Relaxed structures from a DFT study of a C vacancy near the interface of nitrided SiO2 on the polar faces of 4H-SiC

They can include metastable forms and reference structures, such as a clean host or a free molecule. Learned potentials proposed many of the starting structures, and made any amorphous part.

A periodic cell (C82H3N13O62Si122, charge -4), relaxed in r2SCAN:
282
Lattice="11.0972 0 0 -0.4268 11.089 0 -0.4669 -0.38 26.8402" pbc="T T T"
C 7.998 0.747 0.551
C 2.048 2.092 0.726
C 6.354 6.564 0.746
C 3.304 7.315 0.698
C 0.224 7.985 0.691
C 10.144 2.981 0.809
N 8.397 8.86 0.818
N 5.027 1.42 0.928
C 1.234 5.087 0.855
N 5.414 9.603 0.85
N 2.465 10.281 0.938
N 10.562 11.02 0.9
N 7.109 3.655 0.975
N 4.215 4.323 0.976
N 9.274 5.863 0.964
Si 9.739 1.187 1.336
Si 5.038 7.891 1.292
Si 2.011 8.578 1.344
Si 10.057 9.334 1.298
Si 7.115 10.052 1.254
Si 1.596 0.358 1.391
Si 6.706 1.951 1.387
Si 3.783 2.626 1.392
Si 0.779 3.368 1.442
Si 2.957 5.544 1.444
Si 8.075 7.142 1.357
Si 4.158 10.795 1.385
Si 8.789 4.183 1.468
Si 5.869 4.828 1.468
Si -0.141 6.278 1.474
C 9.691 1.176 3.229
C 8.005 7.162 3.17
C 4.994 7.801 3.186
C 2.002 8.524 3.231
C 10.14 9.273 3.196
C 7.14 10.076 3.169
C 1.601 0.409 3.264
C 6.728 1.906 3.263
C 3.743 2.629 3.277
C 0.766 3.356 3.299
C 8.847 4.151 3.319
C 5.885 4.889 3.32
C 2.889 5.59 3.299
C -0.106 6.309 3.306
C 4.162 10.765 3.259
Si 6.297 0.178 3.887
Si 3.312 0.901 3.905
Si 0.314 1.623 3.899
Si 8.423 2.421 3.909
Si 5.463 3.155 3.933
Si 2.475 3.854 3.93
Si 10.564 4.589 3.945
Si 4.59 6.091 3.929
Si 1.593 6.809 3.913
Si 9.692 7.562 3.902
Si 6.71 8.328 3.855
Si 3.722 9.033 3.871
Si 0.726 9.763 3.883
Si 8.85 10.514 3.85
Si 7.606 5.496 3.953
C 6.677 8.238 5.717
C 8.837 10.482 5.75
C 6.302 0.151 5.789
C 3.31 0.892 5.799
C 0.316 1.603 5.787
C 8.435 2.422 5.804
C 5.488 3.159 5.816
C 2.479 3.832 5.81
C 10.639 4.551 5.812
C 4.521 6.086 5.803
C 1.585 6.796 5.804
C 9.661 7.474 5.757
C 3.706 9.022 5.777
C 0.715 9.728 5.776
Si 7.846 6.402 6.212
Si 1.589 0.361 6.399
Si 9.693 1.126 6.395
Si 6.739 1.894 6.42
Si 3.773 2.629 6.423
Si 0.771 3.323 6.416
Si 2.865 5.569 6.422
Si -0.141 6.307 6.395
Si 5.013 7.787 6.393
Si 2.007 8.513 6.413
Si 10.075 9.19 6.386
Si 7.136 9.925 6.375
Si 4.161 10.738 6.408
Si 8.893 4.215 6.481
Si 5.889 4.963 6.498
C 1.585 0.343 8.288
C 9.697 1.078 8.282
C 6.718 1.846 8.318
C 3.736 2.586 8.309
C 0.747 3.312 8.307
C 2.871 5.545 8.313
C -0.136 6.284 8.294
C 7.967 6.945 8.305
C 4.998 7.756 8.309
C 2.007 8.495 8.32
C 10.111 9.22 8.294
C 7.131 9.953 8.287
C 4.148 10.713 8.315
C 8.862 4.039 8.362
C 5.815 4.792 8.394
Si 7.99 0.589 8.923
Si 5.009 1.352 8.941
Si 2.037 2.059 8.897
Si 10.109 2.803 8.899
Si 1.158 5.074 8.903
Si 9.257 5.777 8.948
Si 0.288 7.994 8.941
Si 8.396 8.681 8.881
Si 5.428 9.468 8.937
Si 2.435 10.213 8.949
Si -0.55 10.943 8.925
Si 7.139 3.579 8.953
Si 4.134 4.306 8.98
Si 6.284 6.517 8.953
Si 3.295 7.264 8.952
C -0.108 -0.127 10.846
C 7.99 0.601 10.83
C 4.998 1.347 10.844
C 2.043 2.048 10.767
C 10.105 2.801 10.757
C 1.162 5.079 10.779
C 8.411 8.744 10.82
C 7.141 3.576 10.856
C 4.132 4.302 10.896
C 9.281 5.773 10.868
C 6.268 6.527 10.87
C 3.282 7.248 10.869
C 0.283 7.996 10.862
C 5.414 9.465 10.852
C 2.425 10.202 10.866
Si 0.738 3.309 11.195
Si 9.707 1.118 11.447
Si 6.71 1.847 11.444
Si 7.992 7.02 11.439
Si 7.125 9.968 11.441
Si 1.601 0.372 11.507
Si 3.698 2.568 11.483
Si 8.875 4.032 11.456
Si 5.861 4.8 11.485
Si 2.836 5.523 11.508
Si -0.116 6.254 11.502
Si 4.983 7.733 11.496
Si 1.987 8.47 11.487
Si 10.113 9.247 11.463
Si 4.138 10.705 11.464
C 0.745 3.294 12.928
C 6.683 1.853 13.326
C 7.999 7.033 13.323
C 7.116 9.981 13.348
C 9.722 1.14 13.35
C 3.689 2.581 13.397
C 8.905 4.024 13.389
C 5.904 4.803 13.417
C 4.969 7.697 13.432
C 1.965 8.465 13.393
C 10.113 9.283 13.397
C 4.141 10.682 13.367
C 1.599 0.39 13.499
C 2.827 5.483 13.453
C -0.124 6.227 13.466
Si 6.254 0.128 13.943
Si 8.409 2.329 13.917
Si 2.227 3.713 13.943
Si -0.373 4.356 13.931
Si 7.662 5.304 13.934
Si 3.688 8.959 13.93
Si 3.335 0.858 13.996
Si 0.354 1.789 13.957
Si 5.419 3.097 13.991
Si 9.682 7.555 13.951
Si 6.699 8.238 13.976
Si 8.812 10.527 13.953
Si 4.554 5.942 14.059
Si 1.567 6.708 14.078
Si 0.713 9.732 14.071
C 0.734 3.267 15.248
H 6.711 8.237 15.462
O 3.628 0.933 15.648
O 8.382 2.164 15.575
O 7.934 5.432 15.571
O 3.496 8.91 15.57
O 8.54 10.697 15.605
N 6.295 0.375 15.708
O 4.567 5.679 15.725
N 9.519 7.75 15.687
N 5.379 3.077 15.773
N 0.741 9.415 15.844
N 1.625 6.775 15.89
Si 7.917 0.728 16.184
Si 5.05 1.434 16.284
H 0.714 3.245 16.34
Si 2.134 8.417 16.29
Si 8.977 6.306 16.437
Si 5.011 4.475 16.726
Si -0.615 8.756 16.703
O 10.335 5.43 16.779
Si 0.603 6.247 17.189
O 6.108 5.148 17.749
O 7.92 0.855 17.776
O 3.913 3.92 17.842
O 8.205 6.775 17.762
O 0.03 7.676 17.759
O 2.593 8.423 17.833
O 9.757 9.665 17.849
O 4.893 1.487 17.916
Si 6.861 6.341 18.522
O 1.161 5.653 18.63
Si 3.991 2.57 18.738
O 5.937 7.667 18.712
O 0.264 0.647 18.829
O 2.498 1.989 18.963
Si 9.999 10.46 19.221
Si 7.617 0.381 19.269
O 6.021 10.337 19.336
Si 2.458 8.856 19.359
O 2.064 10.425 19.392
Si 1.706 0.743 19.565
O 8.993 -0.25 19.8
Si 5.524 8.836 19.754
O 7.419 5.821 19.947
Si 0.67 6.386 20.025
O 3.934 8.784 20.012
O 7.405 1.732 20.132
O 10.125 6.227 20.119
O 1.424 7.846 20.11
O 4.611 2.779 20.213
O -0.385 9.819 20.574
Si 8.791 5.529 20.754
O 8.911 3.897 20.856
O 1.395 0.887 21.165
O 6.213 8.458 21.16
Si 7.901 2.712 21.334
O 1.165 5.663 21.393
Si 5.11 2.61 21.736
Si 0.199 10.694 21.837
O 6.527 3.392 21.884
O 5.446 1.077 22.157
O 8.567 6.14 22.221
O 7.6 10.427 22.162
O 8.635 1.842 22.487
Si 6.607 9.214 22.52
O 3.957 3.117 22.729
O 10.512 0.066 22.774
O 1.264 9.939 22.793
Si 8.955 0.341 23.021
Si 1.266 5.8 23.002
O 5.32 9.828 23.268
O 2.312 6.949 23.429
O 7.346 8.163 23.449
O 1.819 4.387 23.526
Si 7.729 6.605 23.506
Si 5.294 0.26 23.556
O 6.392 5.706 23.645
O -0.125 6.145 23.727
O 3.727 0.247 23.856
Si 3.166 3.668 24.027
Si 2.039 10.387 24.163
O 8.602 0.019 24.572
O 4.576 7.327 24.589
O 4.192 4.692 24.729
O 6.157 0.906 24.772
Si 5.282 5.88 24.808
O 8.632 6.53 24.814
Si 2.986 7.538 24.776
O 2.586 9.079 24.9
O 2.637 2.539 25.042
O 1.508 0.157 25.113
Si 10.128 6.061 25.124
O -0.051 2.16 25.203
O 8.296 2.381 25.329
O 10.003 4.469 25.422
Si 7.613 0.893 25.555
Si 1.421 1.671 25.715
Si 9.752 2.925 25.851
O 2.555 6.72 26.101
O -0.278 7.177 26.101
O 6.094 5.907 26.177
H 0.821 4.7 26.606

A periodic cell (C82H3N13O62Si122, charge -4), relaxed in r2SCAN:
282
Lattice="11.0972 0 0 -0.4268 11.089 0 -0.4669 -0.38 26.8402" pbc="T T T"
C 8.003 0.676 0.54
C 2.044 2.039 0.705
C 3.319 7.268 0.72
C 0.236 7.931 0.695
C 10.166 2.905 0.751
C 6.365 6.495 0.782
N 5.016 1.355 0.91
N 7.109 3.579 0.934
C 1.242 5.041 0.859
N 8.397 8.768 0.883
N 5.422 9.536 0.866
N 2.467 10.228 0.936
N 10.565 10.947 0.884
N 4.216 4.264 0.971
N 9.285 5.806 0.966
Si 9.75 1.12 1.31
Si 5.056 7.83 1.321
Si 10.066 9.268 1.31
Si 7.119 9.981 1.276
Si 1.591 0.303 1.374
Si 6.697 1.877 1.365
Si 3.776 2.568 1.375
Si 0.779 3.316 1.423
Si 8.808 4.099 1.397
Si 2.97 5.493 1.45
Si 8.083 7.048 1.431
Si 2.02 8.528 1.355
Si 4.163 10.736 1.384
Si 5.877 4.748 1.463
Si -0.133 6.232 1.478
C 1.592 0.368 3.249
C 9.697 1.111 3.2
C 6.719 1.835 3.234
C 8.898 4.021 3.201
C 5.026 7.743 3.224
C 2.016 8.482 3.242
C 10.148 9.225 3.21
C 7.15 9.997 3.197
C 3.723 2.57 3.257
C 0.764 3.32 3.281
C 5.901 4.79 3.313
C 2.916 5.545 3.309
C -0.095 6.28 3.311
C 8.022 7.016 3.285
C 4.16 10.711 3.26
Si 6.297 0.119 3.881
Si 3.3 0.85 3.899
Si 0.304 1.595 3.882
Si 8.419 2.343 3.885
Si 5.439 3.064 3.918
Si 2.465 3.811 3.921
Si 10.55 4.551 3.925
Si 4.639 6.018 3.934
Si 1.613 6.767 3.915
Si 9.715 7.526 3.925
Si 6.75 8.243 3.886
Si 3.736 8.982 3.879
Si 0.74 9.73 3.883
Si 8.859 10.474 3.855
Si 7.672 5.225 3.955
C 8.364 2.392 5.744
C 6.285 0.097 5.785
C 3.281 0.851 5.793
C 0.285 1.622 5.771
C 5.378 3.022 5.795
C 2.425 3.825 5.801
C 10.49 4.616 5.772
C 4.66 6.006 5.817
C 1.627 6.782 5.805
C 9.757 7.591 5.8
C 6.755 8.206 5.791
C 3.743 8.972 5.785
C 0.751 9.746 5.779
C 8.847 10.499 5.757
Si 8.37 4.539 6.246
Si 1.569 0.383 6.394
Si 9.643 1.181 6.37
Si 6.716 1.852 6.392
Si 3.699 2.584 6.414
Si 0.658 3.38 6.385
Si 2.915 5.54 6.419
Si -0.122 6.297 6.394
Si 5.044 7.738 6.422
Si 2.026 8.505 6.418
Si 10.133 9.286 6.412
Si 7.154 9.959 6.402
Si 4.15 10.711 6.409
Si 5.954 4.702 6.497
Si 8.102 6.952 6.492
C 1.567 0.385 8.283
C 9.664 1.142 8.266
C 6.688 1.88 8.304
C 3.704 2.611 8.303
C 0.701 3.364 8.279
C 8.758 4.16 8.258
C 2.863 5.569 8.308
C -0.148 6.328 8.293
C 4.993 7.78 8.322
C 2.001 8.522 8.322
C 10.112 9.29 8.317
C 7.121 10.009 8.307
C 4.131 10.733 8.315
C 5.796 4.82 8.393
C 7.982 7.099 8.396
Si 10.03 2.907 8.816
Si -0.14 -0.069 8.93
Si 7.966 0.653 8.921
Si 4.984 1.382 8.933
Si 1.997 2.107 8.885
Si 7.117 3.62 8.944
Si 1.139 5.111 8.89
Si 9.242 5.821 8.944
Si 0.279 8.04 8.947
Si 5.417 9.503 8.945
Si 2.415 10.249 8.948
Si 4.115 4.335 8.977
Si 6.27 6.551 8.963
Si 3.284 7.288 8.956
Si 8.405 8.803 8.964
C 10.064 2.87 10.703
C -0.126 -0.067 10.849
C 7.968 0.65 10.829
C 4.976 1.383 10.838
C 2.016 2.094 10.756
C 1.146 5.123 10.768
C 7.116 3.612 10.855
C 4.115 4.338 10.893
C 9.262 5.825 10.864
C 6.262 6.563 10.87
C 3.27 7.284 10.87
C 0.267 8.043 10.866
C 8.405 8.814 10.868
C 5.401 9.502 10.857
C 2.407 10.242 10.865
Si 0.703 3.354 11.169
Si 9.683 1.182 11.427
Si 6.686 1.89 11.444
Si 8.848 4.082 11.444
Si 7.983 7.071 11.448
Si 1.584 0.422 11.506
Si 3.673 2.605 11.475
Si 5.844 4.833 11.485
Si 2.818 5.559 11.505
Si -0.13 6.297 11.497
Si 4.97 7.77 11.498
Si 1.973 8.509 11.49
Si 10.11 9.307 11.482
Si 7.105 10.026 11.46
Si 4.12 10.744 11.464
C 0.715 3.334 12.906
C 9.699 1.191 13.336
C 6.661 1.895 13.326
C 7.985 7.078 13.328
C 3.667 2.622 13.39
C 8.884 4.068 13.379
C 5.887 4.844 13.417
C 2.81 5.522 13.448
C 4.957 7.735 13.434
C 1.953 8.506 13.395
C 10.104 9.332 13.408
C 7.099 10.028 13.359
C 4.124 10.722 13.367
C 1.581 0.435 13.498
C -0.139 6.269 13.461
Si 6.236 0.172 13.945
Si 0.333 1.832 13.944
Si 8.387 2.375 13.914
Si 2.203 3.751 13.925
Si -0.394 4.398 13.917
Si 7.647 5.345 13.933
Si 3.674 8.998 13.93
Si 3.317 0.9 13.994
Si 5.397 3.137 13.989
Si 9.67 7.599 13.954
Si 6.686 8.282 13.98
Si 8.8 10.577 13.951
Si 4.536 5.978 14.064
Si 1.553 6.748 14.073
Si 0.705 9.777 14.079
C 0.718 3.311 15.229
H 6.698 8.279 15.466
O 3.613 0.971 15.646
O 8.362 2.207 15.572
O 7.928 5.468 15.568
O 3.492 8.944 15.571
O 8.534 10.747 15.601
N 6.282 0.412 15.709
O 4.552 5.711 15.73
N 9.515 7.783 15.689
N 5.359 3.11 15.77
N 0.741 9.448 15.849
N 1.619 6.808 15.886
Si 7.904 0.769 16.182
Si 5.035 1.468 16.283
H 0.703 3.291 16.321
Si 2.132 8.447 16.291
Si 8.978 6.334 16.434
Si 4.999 4.503 16.728
Si -0.615 8.784 16.704
O 10.336 5.459 16.773
Si 0.602 6.276 17.188
O 6.114 5.159 17.741
O 7.913 0.876 17.775
O 8.213 6.792 17.766
O 0.028 7.704 17.761
O 2.594 8.44 17.834
O 9.752 9.696 17.842
O 4.889 1.514 17.917
O 3.912 3.947 17.857
Si 6.871 6.343 18.522
O 1.165 5.673 18.623
O 5.942 7.665 18.707
O 0.288 0.66 18.834
Si 4 2.597 18.753
O 2.513 2.009 18.999
Si 10.011 10.48 19.217
Si 7.624 0.391 19.268
O 6.042 10.333 19.338
Si 2.469 8.864 19.363
O 2.083 10.436 19.403
Si 1.723 0.752 19.582
O 9.012 -0.214 19.799
Si 5.537 8.833 19.751
O 7.437 5.808 19.939
Si 0.685 6.389 20.031
O 3.947 8.789 20.01
O 7.402 1.738 20.133
O 10.141 6.223 20.129
O 1.438 7.85 20.114
O 4.64 2.803 20.22
O -0.377 9.815 20.559
Si 8.805 5.518 20.754
O 8.931 3.886 20.859
O 6.227 8.432 21.15
O 1.401 0.876 21.181
Si 7.923 2.7 21.339
O 1.192 5.659 21.392
Si 5.139 2.606 21.741
Si 0.211 10.67 21.834
O 6.558 3.381 21.906
O 5.466 1.066 22.145
O 7.614 10.396 22.144
O 8.571 6.122 22.221
O 8.661 1.81 22.474
Si 6.617 9.187 22.511
O 3.99 3.105 22.741
O 10.524 0.023 22.779
O 1.279 9.9 22.776
Si 8.967 0.306 23.009
Si 1.291 5.777 23.004
O 5.326 9.806 23.246
O 2.336 6.922 23.445
O 7.347 8.138 23.45
Si 5.303 0.238 23.536
O 1.848 4.363 23.522
Si 7.741 6.583 23.513
O 6.414 5.675 23.672
O -0.105 6.108 23.726
O 3.733 0.224 23.822
Si 3.191 3.646 24.037
Si 2.058 10.353 24.143
O 8.603 -0.033 24.555
O 4.603 7.296 24.612
O 6.16 0.867 24.764
O 4.212 4.665 24.757
Si 5.307 5.849 24.838
O 8.656 6.516 24.812
Si 3.013 7.512 24.791
O 2.619 9.057 24.89
O 2.658 2.507 25.038
O 1.525 0.118 25.095
O -0.023 2.131 25.146
Si 10.143 6.021 25.121
O 8.308 2.327 25.3
O 10.002 4.427 25.407
Si 7.619 0.841 25.543
Si 1.436 1.633 25.692
Si 9.771 2.869 25.806
O 2.576 6.702 26.118
O -0.257 7.13 26.104
O 6.123 5.881 26.207
H 0.831 4.676 26.61

A periodic cell (C82H3N13O62Si122, charge -3, net moment 1 μB), relaxed in r2SCAN:
282
Lattice="11.0972 0 0 -0.4268 11.089 0 -0.4669 -0.38 26.8402" pbc="T T T"
C 7.988 0.708 0.547
C 2.031 2.058 0.719
C 3.293 7.289 0.712
C 0.213 7.947 0.702
C 10.137 2.934 0.791
C 6.341 6.523 0.764
N 5.007 1.378 0.922
C 1.216 5.059 0.868
N 8.381 8.802 0.86
N 5.407 9.567 0.864
N 2.453 10.247 0.942
N 10.553 10.971 0.894
N 7.096 3.611 0.957
N 4.192 4.285 0.961
N 9.257 5.826 0.986
Si 9.738 1.136 1.325
Si 5.034 7.854 1.312
Si 10.043 9.289 1.311
Si 7.11 10.007 1.269
Si 1.58 0.321 1.382
Si 6.682 1.915 1.373
Si 3.766 2.595 1.384
Si 0.763 3.335 1.444
Si 2.949 5.51 1.446
Si 8.051 7.076 1.422
Si 1.997 8.548 1.354
Si 4.145 10.76 1.382
Si 8.77 4.145 1.458
Si 5.854 4.783 1.467
Si -0.163 6.247 1.489
C 9.688 1.13 3.213
C 6.713 1.863 3.244
C 4.995 7.774 3.205
C 1.993 8.494 3.24
C 10.127 9.237 3.213
C 7.13 10.038 3.183
C 1.582 0.376 3.26
C 3.717 2.594 3.265
C 0.748 3.333 3.3
C 8.842 4.078 3.281
C 5.861 4.833 3.299
C 2.884 5.565 3.301
C -0.125 6.284 3.323
C 7.983 7.075 3.253
C 4.144 10.734 3.259
Si 6.283 0.151 3.892
Si 3.293 0.876 3.907
Si 0.299 1.606 3.895
Si 8.414 2.362 3.906
Si 5.439 3.113 3.931
Si 2.456 3.831 3.927
Si 10.525 4.554 3.946
Si 4.602 6.051 3.937
Si 1.585 6.777 3.925
Si 9.668 7.53 3.926
Si 6.711 8.296 3.875
Si 3.715 9.001 3.881
Si 0.717 9.733 3.887
Si 8.838 10.484 3.856
Si 7.581 5.343 4.068
C 6.272 0.144 5.792
C 3.288 0.878 5.797
C 0.3 1.603 5.783
C 8.419 2.313 5.78
C 5.444 3.113 5.792
C 2.441 3.833 5.806
C 10.503 4.556 5.809
C 4.605 6.055 5.798
C 1.575 6.778 5.812
C 9.646 7.511 5.797
C 6.68 8.316 5.762
C 3.7 9.003 5.785
C 0.713 9.728 5.782
C 8.838 10.47 5.759
Si 1.579 0.367 6.393
Si 9.681 1.111 6.385
Si 6.706 1.886 6.397
Si 3.759 2.628 6.401
Si 0.703 3.348 6.401
Si 8.596 4.169 6.376
Si 6.204 4.925 6.418
Si 2.913 5.559 6.405
Si -0.175 6.284 6.397
Si 7.83 6.846 6.38
Si 5.009 7.765 6.398
Si 1.998 8.501 6.414
Si 10.085 9.217 6.402
Si 7.125 9.989 6.395
Si 4.142 10.73 6.405
C 1.584 0.365 8.285
C 9.691 1.105 8.279
C 6.708 1.87 8.312
C 3.736 2.607 8.295
C 0.735 3.336 8.296
C 8.832 4.083 8.319
C 2.879 5.562 8.3
C -0.141 6.305 8.292
C 4.997 7.777 8.315
C 2.003 8.509 8.327
C 10.116 9.258 8.311
C 7.128 9.998 8.308
C 4.14 10.729 8.317
C 5.85 4.824 8.366
C 7.983 7.059 8.361
Si -0.122 -0.107 8.919
Si 7.984 0.634 8.921
Si 5.003 1.375 8.926
Si 2.037 2.086 8.873
Si 10.083 2.85 8.856
Si 7.134 3.609 8.933
Si 4.166 4.336 8.931
Si 1.161 5.098 8.876
Si 9.248 5.803 8.919
Si 6.286 6.539 8.939
Si 3.296 7.276 8.942
Si 0.283 8.015 8.937
Si 8.408 8.759 8.93
Si 5.424 9.491 8.934
Si 2.43 10.234 8.941
C 10.092 2.83 10.73
C -0.108 -0.097 10.845
C 7.988 0.638 10.84
C 4.993 1.369 10.842
C 2.045 2.07 10.752
C 1.163 5.107 10.757
C 7.138 3.595 10.857
C 4.139 4.328 10.872
C 9.271 5.803 10.853
C 6.272 6.553 10.866
C 3.279 7.273 10.872
C 0.278 8.02 10.869
C 8.416 8.792 10.853
C 5.415 9.488 10.856
C 2.424 10.229 10.872
Si 0.731 3.334 11.149
Si 9.71 1.146 11.431
Si 6.702 1.878 11.44
Si 8.866 4.064 11.43
Si 7.989 7.053 11.432
Si 1.59 0.397 11.487
Si 3.704 2.604 11.456
Si 5.863 4.826 11.471
Si 2.844 5.54 11.482
Si -0.126 6.276 11.478
Si 4.988 7.754 11.491
Si 1.984 8.495 11.482
Si 10.115 9.284 11.472
Si 7.123 10.004 11.452
Si 4.142 10.729 11.456
C 0.739 3.331 12.883
C 9.726 1.171 13.349
C 6.684 1.883 13.326
C 7.999 7.062 13.318
C 3.689 2.611 13.386
C 8.903 4.052 13.374
C 5.903 4.835 13.412
C 2.825 5.508 13.444
C 4.967 7.728 13.434
C 1.967 8.49 13.388
C 10.114 9.315 13.402
C 7.109 10.012 13.357
C 4.135 10.715 13.364
C 1.592 0.42 13.506
C -0.127 6.256 13.459
Si 6.254 0.16 13.948
Si 0.358 1.842 13.902
Si 8.408 2.362 13.93
Si 2.215 3.74 13.895
Si -0.374 4.385 13.901
Si 7.662 5.333 13.928
Si 3.685 8.987 13.936
Si 8.805 10.555 13.948
Si 3.332 0.89 14.011
Si 5.423 3.13 13.988
Si 9.677 7.584 13.957
Si 6.699 8.266 13.977
Si 4.553 5.968 14.058
Si 1.567 6.735 14.083
Si 0.717 9.751 14.072
C 0.736 3.305 15.206
H 6.713 8.262 15.463
O 3.635 0.968 15.65
O 8.387 2.193 15.581
O 7.948 5.455 15.559
O 3.489 8.951 15.571
O 8.555 10.736 15.598
N 6.298 0.406 15.708
O 4.55 5.69 15.716
N 9.513 7.777 15.685
N 5.374 3.104 15.767
N 0.736 9.441 15.84
N 1.629 6.805 15.883
Si 7.921 0.754 16.192
Si 5.056 1.465 16.295
H 0.719 3.28 16.296
Si 2.132 8.448 16.296
Si 8.985 6.326 16.436
Si 5.009 4.497 16.73
O 10.351 5.452 16.742
Si -0.62 8.78 16.705
Si 0.609 6.27 17.189
O 6.117 5.168 17.733
O 7.921 0.868 17.779
O 3.915 3.938 17.845
O 8.221 6.779 17.765
O 0.029 7.697 17.75
O 2.588 8.441 17.833
O 9.753 9.689 17.843
O 4.904 1.515 17.922
Si 6.873 6.349 18.525
O 1.161 5.668 18.623
O 5.953 7.677 18.7
O 0.285 0.653 18.825
Si 3.999 2.593 18.755
O 2.513 1.999 18.98
Si 10.009 10.475 19.222
Si 7.623 0.392 19.279
O 6.034 10.342 19.336
Si 2.467 8.863 19.367
O 2.081 10.434 19.401
Si 1.719 0.749 19.579
O 9.007 -0.224 19.802
Si 5.537 8.839 19.752
O 7.429 5.815 19.942
Si 0.677 6.387 20.034
O 3.947 8.782 20.004
O 7.405 1.744 20.135
O 10.132 6.226 20.12
O 1.432 7.847 20.108
O 4.627 2.807 20.222
O -0.378 9.817 20.563
Si 8.798 5.529 20.76
O 8.92 3.898 20.866
O 1.395 0.883 21.175
O 6.227 8.445 21.151
Si 7.912 2.712 21.346
O 1.175 5.661 21.398
Si 5.122 2.615 21.747
Si 0.201 10.682 21.838
O 6.542 3.39 21.904
O 5.448 1.074 22.15
O 8.565 6.146 22.221
O 7.594 10.421 22.154
O 8.648 1.83 22.487
Si 6.605 9.204 22.514
O 3.97 3.112 22.743
O 10.511 0.04 22.776
O 1.266 9.917 22.786
Si 8.956 0.325 23.017
Si 1.274 5.786 23.01
O 5.307 9.815 23.245
O 2.315 6.936 23.444
Si 5.286 0.246 23.541
O 1.829 4.374 23.53
Si 7.728 6.604 23.511
O 7.339 8.16 23.454
O 6.398 5.698 23.66
O -0.121 6.118 23.734
O 3.718 0.237 23.84
Si 3.175 3.658 24.04
Si 2.039 10.369 24.155
O 8.598 -0.005 24.567
O 4.581 7.314 24.611
O 6.146 0.876 24.768
O 4.198 4.68 24.751
Si 5.29 5.867 24.826
O 8.637 6.531 24.815
Si 2.992 7.527 24.788
O 2.591 9.069 24.904
O 2.64 2.524 25.049
O 1.504 0.138 25.106
Si 10.124 6.04 25.125
O -0.048 2.156 25.19
O 8.285 2.352 25.323
O 9.978 4.451 25.433
Si 7.602 0.864 25.546
Si 1.418 1.652 25.703
Si 9.741 2.898 25.837
O 2.557 6.711 26.114
O -0.279 7.144 26.115
O 6.106 5.898 26.195
H 0.796 4.68 26.618
